{"compound": "uncovered (110) face of tantalum", "system": "As atom (bonded to 4 Ta of the surface) of reacted AsH3 (split into As (on Ta) and 3 × H (on Ta)), surface concentration Γ = 0.81 nm⁻²", "method": "PBEsol ΔSCF on r2SCAN+rVV10 geometries", "remark": "its lab check passed, but had no case like this; its calibration, in a metal, may not carry over; other products may be lower", "As 3d5/2 binding energy (referenced to the Fermi level, calibrated to one measured line) [eV]": 39.89}